DFT results

formula	space group	system	theory	remark	result
4H-SiC	P63mc	interstitial Ti, net spin 1 μB at charge +3 and 2 μB at charge +2	r2SCAN	-	mass-weighted displacement ΔQ between the charge states (+3/+2) 0.97 amu^½ Å; largest displacement of an atom between the charge states (+3/+2) 0.10 Å
interstitial H near the orthorhombic Hf0.5Zr0.5O2(100)/amorphous SiO2 interface	-	on the a-SiO2 side, 0.9 Å from interface 1, bonds: 1 O at charge +1, 1 Si at charge -1	HSE06	one site in one model; a metastable level; the H stays a proton, with its electrons on the stack's own atoms; this method missed its lab check; includes rebonding	mass-weighted displacement ΔQ between the charge states (0/-1) 9.4 amu^½ Å
interface-adjacent O vacancy in the SiO2/4H-SiC(11-20) heterostructure	-	a-SiO2 side, 4.7 Å from interface 2, site with 2 Si nearest neighbors	HSE06	one site in one model; not converged with the cell's size; this method missed its lab check; includes rebonding	mass-weighted displacement ΔQ between the charge states (+2/0) 17.4 amu^½ Å
diamond cubic Si	-	Ge interstitial (Ge_i), net magnetization 0 μB (q = +2), 1 μB (q = +1)	HSE06	one charge is never the lowest (negative U)	mass-weighted displacement ΔQ between the charge states (+2/+1) 3.20 amu^½ Å; largest displacement of an atom between the charge states (+2/+1) 0.35 Å
N vacancy near the interface of pseudomorphic Al0.25Ga0.75N on GaN(0001)	-	1.0 Å into Al0.25Ga0.75N from interface 1, the Ga-polarity (0001) surface of GaN adjoining Al0.25Ga0.75N, 4 Ga first neighbours	HSE06	one site in one model; this method missed its lab check	mass-weighted displacement ΔQ between the charge states (+3/+1) 7.5 amu^½ Å
β-Si3N4	P63/m	interstitial O, net spin 1 μB at charge +1 and 0 μB at charge 0, in a metastable form at charge 0	HISS	-	mass-weighted displacement ΔQ between the charge states (+1/0) 1.35 amu^½ Å; largest displacement of an atom between the charge states (+1/0) 0.18 Å
alpha-quartz SiO2	-	O-site As (As_O), net magnetization 0 μB (q = +3), 1 μB (q = +2)	r2SCAN	it has rearranged away from the named sites; an unsure charge correction; a lower state was found	mass-weighted displacement ΔQ between the charge states (+3/+2) 6.10 amu^½ Å; largest displacement of an atom between the charge states (+3/+2) 0.57 Å
m-ZrO2	-	Zr-site Co (Co_Zr), net magnetization 5 μB (q = 0), 4 μB (q = -1)	HISS	-	mass-weighted displacement ΔQ between the charge states (0/-1) 3.11 amu^½ Å; largest displacement of an atom between the charge states (0/-1) 0.27 Å
monoclinic HfO2	P2_1/c	Hf-site Mo (Mo_Hf), net magnetization 2 μB (q = 0), 3 μB (q = -1)	DD-r2SCAN	-	mass-weighted displacement ΔQ between the charge states (0/-1) 3.02 amu^½ Å; largest displacement of an atom between the charge states (0/-1) 0.30 Å
beta-Ga2O3	C2/m	vacancy of O, on the O site with 4 Ga neighbours at a mean 2.01 Å, net spin 0 μB at charge +2 and 1 μB at charge +1, in a metastable form at charge +1	HSE06	one charge is never the lowest (negative U)	mass-weighted displacement ΔQ between the charge states (+2/+1) 2.80 amu^½ Å; largest displacement of an atom between the charge states (+2/+1) 0.16 Å
cubic GaAs	-	Ga-site Pt (Pt_Ga), net magnetization 0 μB (q = -1), 1 μB (q = -2)	r2SCAN	the spin is unsure	mass-weighted displacement ΔQ between the charge states (-1/-2) 4.65 amu^½ Å; largest displacement of an atom between the charge states (-1/-2) 0.18 Å
cubic diamond (C)	-	vacancy (V_C), net magnetization 0 μB (q = +2), 1 μB (q = +1)	HSE06	-	mass-weighted displacement ΔQ between the charge states (+2/+1) 0.33 amu^½ Å; largest displacement of an atom between the charge states (+2/+1) 0.03 Å